DFT results

Crystal, Space group, System, experiment, Theory, Remark, Result
Sc3InN4, P4/mmm, -, -, SevenNet-0 (machine-learned potential), -, energy of formation -1.40 eV/atom
SnS, -, "isolated sheet, ε_xx = +3.2%, other strain components zero, x ∥ shortest lattice vector", -, DFT (PBEsol), -, "energy relative to the unstrained cell 5.661 meV/atom; uniaxial stress, positive in tension 1.353 N/m"
HfZr3O8, Cmmm, using the HfSn3O8 cell parameters, -, r2SCAN meta-GGA, doubtful, mean electron mass 0.81 m_e
Sc3MnBC3, Cm, -, -, DFT (PBE), -, mean distance from the Mn site to its 4 nearest neighbours 2.136 Å
Au2Al, P6_3/mmc, -, Au2Al (phase not stated): formation enthalpy -25 kcal/mol (298 K), DFT-LDA, doubtful: it includes the strain energy of another functional's geometry, energy of formation -0.31 eV/atom
Hf2TiSe3Te3, -, "sheet, +1.5% biaxial strain in its plane", -, DFT (PBE), -, work function 4.98 eV
Mn5CdSe, P4/mmm, -, -, MACE-MPA-0 (machine-learned potential), -, volume 15.6 Å³/atom
W3MoS7Te, -, isolated sheet, -, revTPSS, doubtful, electron affinity 3.73 eV
Mo2TeS3, Cm, +1% strain applied along the [001] axis, -, CHGNet 0.3.0+D3(BJ) (machine-learned potential), -, volume 18.6 Å³/atom
Ga2AsSb, P3m1, -, -, DFT (PBEsol), -, bulk modulus 58 GPa
HfTa2MoC4, R3m, -, -, DFT (PBEsol), -, density 12.89 g/cm³; mean distance to the nearest neighbour 2.215 Å; lattice constant a 3.148 Å; lattice constant c 30.82 Å; mean distance from the Mo site to its 6 nearest neighbours 2.197 Å
Co3TeF12, I4/mmm, -, -, r2SCAN meta-GGA, -, net moment 0.28 μB/atom
Sc2GaAlO6, R3, -, -, DFT (PBE), -, computed smallest direct gap 4.188 eV
AuCuSn2, P-3m1, +3% strain applied along the [1-100] axis, -, DFT-LDA, -, density of states within about 0.2 eV of the Fermi level 0.324 states/eV per atom
Sn2CSi, P3m1, -, -, DFT (PBEsol), -, density 6.007 g/cm³; mean distance to the nearest neighbour 2.244 Å; lattice constant a 3.248 Å; lattice constant c 16.80 Å; mean distance from the C site to its 4 nearest neighbours 2.076 Å
SnHf5N8, R-3m, -1% biaxial strain in the (0001) plane, -, DFT (PBE), -, volume 13.2 Å³/atom
Ag6InSn, P4/mmm, +3% (001) biaxial strain, -, DFT (PBE), -, strain normal to the (001) plane -4.615 %
PtV2P2Br2, C2/m, -, -, DFT (PBE), -, volume 19.0 Å³/atom
Cu2H2OS, Pm, -0.8% (001) biaxial strain, -, DFT (PBE), -, volume 11.8 Å³/atom
NbRu, P4/mmm, at 3 GPa, -, DFT (PBE), -, lowest optical phonon at the zone centre (negative if imaginary) 134.1 cm⁻¹
Ge2Si3O10, C2, -, -, PBEsol+D3, -, hole mass (harmonic mean over directions) 2.198 m_e
SrSnTi2O6, P4mm, -, -, DFT (PBEsol), -, computed smallest direct gap 2.122 eV
ZnSiN2, R3m, -, -, DFT (PBE), -, elastic constant C13 80.68 GPa; elastic constant C33 340.9 GPa; elastic constant C44 74.71 GPa; Poisson's ratio (Hill average) 0.273; longitudinal speed of sound in a polycrystal 7.842 km/s; transverse speed of sound in a polycrystal 4.385 km/s
CdInGaTe4, P222, -, -, MACE-MPA-0 (machine-learned potential), -, bulk modulus 27 GPa
Bi3SbSeSTe4, -, isolated sheet, -, DFT (PBEsol), -, computed band gap 0.82 eV
Cs2SnBr3I3, Fmm2, +4.5% shear strain between [001] and [010], -, PET-OMat-S (machine-learned potential), -, energy relative to the unstrained cell 1.011 meV/atom; shear stress 0.177 GPa
Ca2Zn2S3Se, P3m1, -, -, DFT (PBE), -, volume 26.3 Å³/atom
Ba2ZrSnO6, Fm-3m, -, -, DFT (PBEsol), -, lattice constant a 8.307 Å; density 6.727 g/cm³; mean distance to the nearest neighbour 2.246 Å
zinc-blende AlP, -, +1.5% axial strain along [001] at fixed cross-section, -, DFT-LDA, -, mean distance to the nearest neighbour 2.369 Å; shortest distance from Al to its first shell of neighbours 2.369 Å; longest distance from Al to its first shell of neighbours 2.369 Å
wurtz-stannite AgCd2GaS4, -, -, "optical gap 2.15 eV (orthorhombic, 300 K)", HSE06@PBE, -, computed smallest direct gap 2.178 eV
Li2SnF6, P-31m, -, -, r2SCAN meta-GGA, -, elastic constant C33 127.4 GPa; elastic constant C44 51.61 GPa; Poisson's ratio (Hill average) 0.237; longitudinal speed of sound in a polycrystal 5.349 km/s; transverse speed of sound in a polycrystal 3.142 km/s; elastic Debye temperature 471.5 K
SiSn, P6_3/mmc, -, -, DFT (PBEsol), doubtful: it includes the strain energy of another functional's geometry, energy relative to the R3m structure 167.6 meV/atom